Calculated properties

| formula | space group | functional | remark | result |
|---|---|---|---|---|
| Zr2PdGa | P4/mmm | v2-sregTM | doubtful | average Fermi velocity 3.764 10⁵ m/s |
| CuLaNiY | Amm2, no. 38 | hybrid DFT (HSE06) | doubtful | average Fermi velocity 3.851 10⁵ m/s |
| FePtSc2 | P4/mmm, no. 123 | r2SCAN+rVV10 | doubtful | average Fermi velocity 7.057 10⁵ m/s |
| AgCaLaY | P4mm, no. 99 | DFT (r2SCAN) | doubtful | average Fermi velocity 2.445 10⁵ m/s |
| CNbTa | P3m1, no. 156 | hybrid DFT (HSE06) | doubtful | average Fermi velocity 4.422 10⁵ m/s |
| MoNiTi2 | P4/mmm, no. 123 | DFT (PBEsol) | doubtful | average Fermi velocity 2.849 10⁵ m/s |
| CaPb | P4/mmm, no. 123 | DFT (LDA) | doubtful | average Fermi velocity 9.049 10⁵ m/s |
| ZrAu2Al | Fm-3m | WC | - | average Fermi velocity 7.061 10⁵ m/s |
| Sc2RuSn | P4/mmm | HSE03 | - | average Fermi velocity 5.919 10⁵ m/s |
| Pd3Rh | I4/mmm, no. 139 | DFT (LDA) | - | average Fermi velocity 2.500 10⁵ m/s; spin polarization near EF 1.59 %; maximum spin magnetic moment on a single atom 0.293 Bohr magnetons |
| AgGaSr2 | P4/mmm, no. 123 | DFT (r2SCAN) | doubtful | average Fermi velocity 4.083 10⁵ m/s |
| VPd | P4/nmm | DFT (r2SCAN) | doubtful | average Fermi velocity 2.903 10⁵ m/s |
| PoZr | P6_3/mmc, no. 194 | DFT (PBEsol) | doubtful | average Fermi velocity 3.572 10⁵ m/s |
| CaC2-type C2Ce | - | DFT (PBEsol) | - | average Fermi velocity 1.935 10⁵ m/s |
| CY2 electride | R-3m, no. 166 | DFT (PBEsol) | - | average Fermi velocity 2.289 10⁵ m/s |
| InNb3 | P4/mmm, no. 123 | r2SCAN+SOC | doubtful | average Fermi velocity 3.207 10⁵ m/s |
| AuBiSn | F-43m, no. 216 | vdW-DF-cx | - | average Fermi velocity 7.653 10⁵ m/s |
| L12 AgPt3 | Pm-3m, no. 221 | HSEsol | doubtful | average Fermi velocity 4.980 10⁵ m/s |
| Au2AgAl | P4/mmm | DFT (r2SCAN) | doubtful | average Fermi velocity 10.19 10⁵ m/s |
| CrFe2V | F-43m, no. 216 | AM05 | doubtful | average Fermi velocity 2.055 10⁵ m/s |
| AuCuSnBi | P3m1 | DFT (PBEsol) | doubtful | average Fermi velocity 8.047 10⁵ m/s |
| Ca2CuNi | R3m, no. 160 | hybrid DFT (HSE06) | doubtful | average Fermi velocity 6.558 10⁵ m/s |
| Hf2MnRh | P4/mmm, no. 123 | hybrid DFT (HSE06) | doubtful | average Fermi velocity 4.777 10⁵ m/s |